{"formula": "monoclinic NbTaTi₂N₄", "sg": "P2/m", "case": "+2.4% shear strain between [001] and [010]", "xc": "DFT (LDA)", "average DOS within approximately ±0.2 eV of the Fermi level [states/eV per atom]": 0.438}
{"formula": "Ag", "sg": "Fm-3m", "experimental value": "shear modulus 28.6 GPa, Young's modulus 81 GPa, C11 124 GPa (A1, single crystal, 298 K, adiabatic), C12 93.4 GPa (A1, single crystal, 298 K, adiabatic)", "xc": "DFT-PBEsol", "average DOS within approximately ±0.2 eV of the Fermi level [states/eV per atom]": 0.263, "average Fermi velocity [10⁵ m/s]": 14.18, "modulus of rigidity (Hill average) [GPa]": 34.50, "Young's modulus (Voigt–Reuss–Hill average) [GPa]": 94.39, "elastic stiffness constant C11 [GPa]": 143.6, "elastic stiffness constant C12 [GPa]": 107.0}
{"formula": "hexagonal close-packed zinc", "case": "-1% uniaxial strain along [0001]", "xc": "DFT-PBE", "average DOS within approximately ±0.2 eV of the Fermi level [states/eV per atom]": 0.196, "average Fermi velocity [10⁵ m/s]": 14.54, "strain energy [meV per atom]": 0.877, "uniaxial stress (tension positive) [GPa]": -1.191}
{"formula": "tetragonal Al₂CoNi", "sg": "P4/mmm", "xc": "vdW-DF-C09", "average DOS within approximately ±0.2 eV of the Fermi level [states/eV per atom]": 0.554, "average Fermi velocity [10⁵ m/s]": 3.846}
{"formula": "rhombohedral Al₃Co₄Si", "sg": "R3", "case": "+0.8% biaxial strain in the (0001) plane", "xc": "DFT-r2SCAN", "average DOS within approximately ±0.2 eV of the Fermi level [states/eV per atom]": 0.677, "spin polarisation in the vicinity of the Fermi level [%]": -43.47, "maximum atom-resolved spin moment [Bohr magnetons]": 0.816}
{"formula": "hexagonal Al₂Cd₃Ge₃C₂", "sg": "P6̄m2", "case": "at 3 GPa", "xc": "DFT-r2SCAN", "average DOS within approximately ±0.2 eV of the Fermi level [states/eV per atom]": 0.395}
{"formula": "tetragonal CuAuTi₂Si₄", "sg": "P4̄m2", "case": "at 15 GPa", "xc": "optB86b-vdW", "average DOS within approximately ±0.2 eV of the Fermi level [states/eV per atom]": 0.430}
{"formula": "trigonal SnNbS₂Se₂", "sg": "P3m1", "xc": "r2SCAN+rVV10", "average DOS within approximately ±0.2 eV of the Fermi level [states/eV per atom]": 0.529}
{"formula": "rhombohedral TaZrCSi", "sg": "R3m", "xc": "revPBE", "average DOS within approximately ±0.2 eV of the Fermi level [states/eV per atom]": 0.634, "average Fermi velocity [10⁵ m/s]": 4.108}
{"formula": "cubic perovskite BaRuO3", "sg": "Pm-3m", "xc": "DFT-PBE", "remark": "doubtful", "average DOS within approximately ±0.2 eV of the Fermi level [states/eV per atom]": 0.445, "maximum atom-resolved spin moment [Bohr magnetons]": 1.159}
{"formula": "monoclinic Mo₂NbTiN₄", "sg": "Cm", "case": "at 3 GPa", "xc": "DFT (LDA)", "average DOS within approximately ±0.2 eV of the Fermi level [states/eV per atom]": 0.444}
{"formula": "rock-salt zinc sulphide", "xc": "PBE+D3", "average DOS within approximately ±0.2 eV of the Fermi level [states/eV per atom]": 0.110, "energy per atom referenced to form 1 in space group P63mc [meV per atom]": 280.9}
{"formula": "monoclinic Cu₂Ge₂Se₃Te", "sg": "Pm", "case": "on the lattice of Sn2Ge2Se3Te", "xc": "rev-vdW-DF2", "average DOS within approximately ±0.2 eV of the Fermi level [states/eV per atom]": 0.511}
{"formula": "LaRhGe3", "sg": "I4mm", "case": "+3% biaxial strain in the (110) plane, other dimensions held", "xc": "DFT-r2SCAN", "average DOS within approximately ±0.2 eV of the Fermi level [states/eV per atom]": 0.307, "strain energy [meV per atom]": 24.32, "mean in-plane normal stress in the tension-positive convention [GPa]": 6.257}
{"formula": "hexagonal rhodium germanide (RhGe)", "sg": "P6₃mc", "xc": "DFT-PBEsol", "average DOS within approximately ±0.2 eV of the Fermi level [states/eV per atom]": 0.521}
{"formula": "B2 cobalt aluminide", "experimental value": "Young's modulus 294 GPa (B2)", "xc": "DFT-PBE", "average DOS within approximately ±0.2 eV of the Fermi level [states/eV per atom]": 0.440, "average Fermi velocity [10⁵ m/s]": 3.083, "modulus of rigidity (Hill average) [GPa]": 110.9, "Young's modulus (Voigt–Reuss–Hill average) [GPa]": 275.8, "elastic stiffness constant C11 [GPa]": 280.6, "elastic stiffness constant C12 [GPa]": 128.6}